| Formula | Symmetry | System | Functional | Remark | Result |
|---|---|---|---|---|---|
| a layer of atomic H on the ferromagnetic Ni(111) surface | - | 10.5 H atoms/nm² | RPBE on rescaled rev-vdW-DF2 geometries | the same calculation in rev-vdW-DF2 missed its lab check on pure metals | mean adsorption energy per H atom (H taken from gaseous ½ H2, negative if exothermic) -0.40 eV |
| ZrO$_2$/SiO$_2$ on a (001)-oriented silicon substrate | - | O atom (bonded to 2 Si at 1.61 to 1.64 Å with an angle of 140°; 3.5 Å from the defect's centre; 0.8 Å into the amorphous SiO2 from the Si/SiO2 interface at the channel's lower face) at a Si dangling bond (backed by three Si) (charge 0; spin moment 1 μB; 0.7 Å into the Si from the Si/SiO2 interface at the channel's lower face) in a stack | r2SCAN ΔSCF on HSE06 geometries | atoms' shifts narrowly missed their lab check; one small model of the interface; the mean of any spin-split line | core-level O 1s binding-energy shift (relative to the mean line inside the amorphous SiO2 on the channel's upper face without the defect) -0.78 eV |
| amorphous InGaZnO$_4$ surface model (OH coverage = 6.9 nm⁻²) | - | gain peak (mostly the O-H stretch of hydrogen-bonded OH bonded to two Zn) in the infrared difference spectrum (after less before, reacting groups only, field normal to the surface, 20 cm-1 line width) of the step O-H* + WF6 → O-WF5* + HF, cell covering 1.2 square nanometres | r2SCAN+rVV10 | such values missed their lab check in r2SCAN+rVV10; one small patch, and a learned potential made the glass; the product may have lower forms | harmonic wavenumber 3700 cm-1 |
| zinc-blende aluminum arsenide | - | arsenic vacancy (V$_{As}$), spin magnetic moments of 1 and 0 μB in charge states +2 and +1, respectively | HSE06 + one-dimensional multiphonon theory | one charge is never the lowest (negative U); other routes probably dominate; such values missed their lab check badly, and real capture can be far faster | direct multiphonon capture cross-section at 300 K (hole capture at charge +1) 3.8e-22 cm²; direct multiphonon capture cross-section at 150 K (hole capture at charge +1) 7.5e-24 cm²; direct multiphonon capture cross-section at 450 K (hole capture at charge +1) 1.6e-21 cm²; direct multiphonon capture coefficient at 300 K (hole capture at charge +1) 4.6e-15 cm³/s; activation energy of the capture cross-section near 300 K (hole capture at charge +1) 0.11 eV |
| partially F-substituted Ge(100)-(2×1):H (one H per dimer atom, 4.7 H nm⁻² exchanged for F) | - | removal of one surface atom as GeF2(g), simulation cell with a 1.28 nm² cross-section parallel to the surface | r2SCAN+rVV10 | not checked against measurements; an upper bound | removal energy (at the easiest site found, with any ligands taken from the surface) 3.12 eV |
| N-for-O substitution in amorphous Ga-Zn oxide with 5 Ga to every 1 Zn | - | mean over 7 substitution sites with 3 Ga nearest neighbours of the replaced O | DFT-HSE06 | a learned potential made the glass; not checked against measurements, and a related check on crystals missed; the sites that gave a value needn't be typical | reaction energy of filling the O vacancy (negative if favourable) (from ½N2, charge +2 when empty and -1 when filled, Fermi level at the conduction band minimum) -2.17 eV |
| one Br atom on a suspended h-BN monolayer with a V_B whose 3 rim atoms are O-substituted | - | - | rev-vdW-DF2 on r2SCAN+rVV10 geometries | barely checked against measurements | binding energy (at its deepest site, against the free atom, positive if bound) 0.58 eV; energy relative to ½ Br2 (at its deepest site) 0.66 eV; energy relative to an adatom on the pristine sheet (at its deepest site) 0.01 eV |
| BN (boron nitride) | P6$_3$/mmc | hexagonal layered structure, (0001) plane sheared in [2$\bar{1}$$\bar{1}$0], with the other stresses fully relaxed | r2SCAN+rVV10 | - | lowest phonon frequency (over a small supercell's wavevectors without the translations, negative if imaginary, at 8.8% shear strain) 1.19 THz |
| amorphous multicomponent oxide with In, Ga and Zn cations in a mole ratio of 2:1:3 | - | Zn atom (with a share of the trapped electrons; neighbours O at 1.95 and 2.04 Å; H at 1.74 Å; nearest metal In at 2.57 Å; 1.15 Å from the defect) at an O vacancy holding one H (charge -1; as H on metal; the missing O was bonded to 1 In and 2 Zn; nearest metals Zn at 1.2 Å, In at 1.8 Å, Zn at 2.0 Å, Zn at 3.2 Å and Zn at 3.3 Å) | LAK on r2SCAN geometries | such values missed their lab check; a learned potential made the glass; it may ionize in a larger cell; metals trap two of the electrons, and in HSE06 such forms are almost never as stable as charge +1 | quadrupole coupling C_Q of ⁶⁷Zn -17.7 MHz; field-gradient asymmetry η 0.29 |
| bixbyite yttria | - | interstitial cobalt (Co$_{i}$), most stable configuration on the diffusion path | DFT-r2SCAN | not checked against measurements | relaxation volume (charge +1, Fermi level at the valence band top) 4.3 Å³; relaxation volume (charge +1, Fermi level at the conduction band bottom) 8.6 Å³ |
| gaseous CF3OCHF2 | - | name: difluoromethyl trifluoromethyl ether | binary-encounter-Bethe (BEB) theory on G0W0 levels//ωB97X-D3(BJ) | not checked against measurements | electron-impact ionization rate coefficient (Maxwellian electrons, kT = 2 eV) 1.8e-17 m³/s; electron-impact ionization rate coefficient (Maxwellian electrons, kT = 3 eV) 3.4e-16 m³/s; electron-impact ionization rate coefficient (Maxwellian electrons, kT = 5 eV) 4.3e-15 m³/s; electron-impact ionization rate coefficient (Maxwellian electrons, kT = 10 eV) 3.8e-14 m³/s |
| CHCHCHCC* dissociation into C$_2$H$_2$* and CHCC* on the Hf/N-terminated HfN(100) surface | - | - | harmonic transition-state theory on RPBE//rev-vdW-DF2 | - | log10 of the forward rate constant in s⁻¹ (200 °C) -0.7; log10 of the forward rate constant in s⁻¹ (300 °C) 1.6; log10 of the forward rate constant in s⁻¹ (400 °C) 3.3; log10 of the backward rate constant in s⁻¹ (300 °C, per site at unit coverages) 7.8 |
| tetragonal P42/nmc ZrO$_2$ with Tb substituting 6.25% of the cation sites and charge-compensating vacancies on 1.56% of the O sites | - | fully relaxed Zr$_{30}$Tb$_2$O$_{63}$ supercell, one special quasi-random structure | r2SCAN+rVV10 | this method missed its lab check | energy relative to the polar Pca21 phase -3.0 meV per formula unit |
| WN (tungsten mononitride) | Pm$\bar{3}$m | interstitial boron diffusion, exposed to B$_2$H$_6$ and H$_2$ at 1 bar each, extrapolated from infinite dilution, ignoring compound formation | r2SCAN + harmonic transition-state theory | not checked against measurements; a lower path may have been missed; beyond the dilute limit, so only a formal value | log10 of the permeability in atoms/(m s) (100 °C) -41.6; log10 of the permeability in atoms/(m s) (400 °C) -10.5; log10 of the permeability in atoms/(m s) (800 °C) 4.1 |
| pristine Cu$_2$O(111) | - | C atom (in C2H5; bonded to 3 H and C) of reacted AlEt3 (split into C4H10Al (on Cu and O) and C2H5O (with O from the slab, with no bond to the surface)), adsorbed at an areal density of 0.81/nm² | PBEsol ΔSCF on r2SCAN+rVV10 geometries | its lab check passed, but had no case like this; another termination may be more stable; the surface is metastable, as it has a lower form; other products may be lower | core-level C 1s binding energy (from the vacuum level of the adsorbate-free surface, calibrated to one measured line) 289.95 eV |
| clean AlN(10$\bar{1}$0) | - | ordered monolayer of the alcohol C12H26O (R-OH → RO* + H*, R = dodecyl, H* on a surface anion), 2-molecule cell, 2.59 molecules/nm² | r2SCAN+rVV10 on rev-vdW-DF2 geometries | not checked against measurements | reaction energy per molecule (from the uncoated surface and the gas, negative if favourable) -4.26 eV |